PET-MAD-S 1.6+D3(BJ) (machine-learned potential) gives MgBe2F6 (magnesium beryllium fluoride) [P-31m, no. 162] a bulk modulus of 133 GPa.

PET-MAD-S 1.6 (machine-learned potential) predicts that CdHgSnGeAs4 [I-4] has a bulk modulus of 59 GPa.

GGA-PBEsol gives SrCu2Si2 (strontium copper silicide) [Fmmm, no. 69] a bulk modulus of 94 GPa.

GGA-PBEsol predicts that NbCo4Ga intermetallic [F-43m, no. 216] has a bulk modulus of 243 GPa.

GGA-PBEsol gives ZrW2Mo5 intermetallic [I4/mmm, no. 139] a bulk modulus of 257 GPa.

GGA-PBEsol gives Li2YRhO4 (lithium yttrium rhodium oxide) [P2/m, no. 10] a bulk modulus of 109 GPa.

GGA-PBEsol gives LaRu2AsP [I4mm, no. 107] a bulk modulus of 115 GPa.

PET-OMAD-S (machine-learned potential) predicts that NaCu2PSe2S2 [Fmm2, no. 42] has a bulk modulus of 56 GPa.

GGA-PBEsol predicts that HgInAsSe [R3m] has a bulk modulus of 53 GPa.

HSE predicts that Ta2P3 (tantalum phosphide) [P-6m2, no. 187] has a bulk modulus of 160 GPa.

GGA-PBEsol gives LiMgP (lithium magnesium phosphide) [P6_3mc, no. 186] a bulk modulus of 49 GPa.

r²SCAN gives La2Ag4ZnIn3 intermetallic [Amm2, no. 38] a bulk modulus of 72 GPa.

GGA-PBEsol predicts that MnFeNi10 intermetallic [C2/m, no. 12] has a bulk modulus of 222 GPa.

PET-OMat-S (machine-learned potential) predicts that CaYZn4 [F-43m] has a bulk modulus of 57 GPa.

GGA-PBEsol predicts that K3LaY2Te6 [C2/m] has a bulk modulus of 29 GPa.

rev-vdW-DF2 predicts that Ga2TeS [R3m, no. 160] has a bulk modulus of 27 GPa.

GGA-PBEsol predicts that CsBiS2 (cesium bismuth sulfide) [R-3m, no. 166] has a bulk modulus of 41 GPa.

GGA-PBEsol predicts that HfMoN (hafnium molybdenum nitride) [P4/nmm, no. 129] has a bulk modulus of 272 GPa.

PET-OMAD-S (machine-learned potential) gives LiAlSi (lithium aluminum silicide) [F-43m, no. 216] a bulk modulus of 67 GPa.

SevenNet-0 (machine-learned potential) gives CaCdH2O2F2 [Pm, no. 6] a bulk modulus of 64 GPa.

SevenNet-0 (machine-learned potential) gives Mg3ZnSTe3 [Pmm2, no. 25] a bulk modulus of 40 GPa.

PET-OMat-S (machine-learned potential) gives DyCuP2 (dysprosium copper phosphide) [I-4m2, no. 119] a bulk modulus of 100 GPa.

PET-OMAD-S (machine-learned potential) predicts that MgSnBi2 [I-42d] has a bulk modulus of 34 GPa.

PET-OMAD-S (machine-learned potential) predicts that TaNb3Mo3Al intermetallic [R3, no. 146] has a bulk modulus of 185 GPa.